harmonic transition-state theory on RPBE//rev-vdW-DF2 gives the dissociation step *(CH3)2NNH2 → *N(CH3)2 + *NH2 on Cl/Rh(111) with 6.0 Cl atoms per nm² already on the surface (1.01 nm² cell) (remark: the layer rearranges into a higher form than its reference, and a lower one may exist; any barrier to entering the layer is left out; may be too fast, as any rise to the separated fragments isn't counted) a log10 of the unblocked reaction probability per gas-surface encounter at 300 °C (no blocking by the layer) of -11.4.

PBEsol on HSE06 geometries predicts that Ga on Al's site next to Zr on Al's site in α-Al2O3 (R-3c) (charge 0, spin 1/2, about C1 symmetry, nucleus: Al with 6 O at 1.80 to 2.00 Å, 3.25 Å from the atom with the most spin) (remark: this charge is never the stable one; the isotropic part lacks core polarization) has a ²⁷Al Fermi contact coupling A_iso of 15.8 MHz and a ²⁷Al dipolar hyperfine coupling b (A∥ = a_iso + 2b) of 0.79 MHz.